TiVGe (I4/mmm) by r2SCAN → bulk modulus B 144 GPa
CuBeGePN$_4$ (I$\bar{4}$) by r2SCAN → bulk modulus B 217 GPa
LiGeSi$_2$As$_3$ (C2/m) by r2SCAN+rVV10 → bulk modulus B 33 GPa
Sr$_2$HfO$_4$ (P4$_2$/ncm) by r2SCAN → bulk modulus B 129 GPa
CaCdO$_2$ (R$\bar{3}$m) by r2SCAN → bulk modulus B 131 GPa
Na$_2$Li$_2$MgB$_4$ (P$\bar{3}$m1) by r2SCAN+rVV10 → bulk modulus B 42 GPa
olivine LiFeAsO4 (Pnma) by r2SCAN+U → bulk modulus B 90 GPa
ottemannite Sn$_2$S$_3$ (Pnma) by r2SCAN+rVV10 → bulk modulus B 30 GPa
La$_2$AlRuO$_6$ (P2$_1$/c) by r2SCAN → bulk modulus B 192 GPa
V$_4$Au$_2$C$_3$ (P$\bar{3}$m1) by r2SCAN → bulk modulus B 224 GPa
pyrite-type OsTe$_2$ by r2SCAN+rVV10 → bulk modulus B 145 GPa
Ruddlesden-Popper Sr$_3$Fe$_2$O$_6$ by r2SCAN+U → bulk modulus B 122 GPa
Ba$_2$Fe$_2$GeO$_7$ (Cc) by r2SCAN+U → bulk modulus B 69 GPa
Lu$_3$RhS$_6$ (Fdd2) by r2SCAN+rVV10 → bulk modulus B 61 GPa
In$_3$PS$_3$ (Pmn2$_1$) by r2SCAN+rVV10 → bulk modulus B 33 GPa
In$_5$Se (C2/m) by r2SCAN+rVV10 → bulk modulus B 37 GPa
Cd$_2$Sb$_3$I (C2/c) by r2SCAN+rVV10 → bulk modulus B 31 GPa
TaNiB (Pnma) by r2SCAN → bulk modulus B 291 GPa
La$_4$ZrN$_5$ (I4) by r2SCAN → bulk modulus B 127 GPa
V5S6 (C2/m) by r2SCAN → bulk modulus B 90 GPa
La3AgSb2Te2 (Cc) by r2SCAN+rVV10 → bulk modulus B 60 GPa
Co$_{12}$Ni$_{17}$ (I$\bar{4}$3m) by r2SCAN → bulk modulus B 213 GPa
Ca$_4$Bi$_2$O (Pnma) by r2SCAN → bulk modulus B 39 GPa
MnSn$_2$O$_6$ (P4$_2$/mnm) by r2SCAN+U → bulk modulus B 216 GPa
Sr12RuGe3H6O4 (Im-3) by r2SCAN → bulk modulus B 54 GPa
Cr$_3$O$_5$ (Cmcm) by r2SCAN → bulk modulus B 202 GPa
CoRhSi (Pnma) by r2SCAN → bulk modulus B 221 GPa
AlTe (C2/m) by r2SCAN+rVV10 → bulk modulus B 21 GPa
Ba2WRe2O12 (P-1) by r2SCAN → bulk modulus B 27 GPa
TaSb$_2$ (C2/m) by r2SCAN → bulk modulus B 109 GPa; vs expt.: bulk modulus 131.2 GPa (monoclinic, third-order Birch-Murnaghan fit, high-pressure synchrotron XRD)
KLaTi$_2$Bi$_2$O$_2$ (P4/nmm) by r2SCAN+rVV10 → bulk modulus B 46 GPa
CsIr$_4$Al$_3$Sb (P4/nmm) by r2SCAN+rVV10 → bulk modulus B 56 GPa